Task: estimate the HSE06 result for the YVN2 (11-20) surface (P6_3/mmc) (7.7 Å slab) (remark: doubtful).
Answer: magnetic moment per atom 0.07 μ_B/atom

Q: What does SOGGA11 give for Sc3CoRh2Pt6 (C2/m)?
A: The magnetic moment per atom is 0.16 μ_B/atom.

Task: estimate the PBEsol result for a (101) film of RuCo4Al5 (about 11 Å thick ({510} on the underlying cubic axes)).
Answer: magnetic moment per atom 0.16 μ_B/atom

Q: What does r2SCAN+SOC give for RuRhCrFeP4 (Pm)?
A: The magnetic moment per atom is 0.16 μ_B/atom.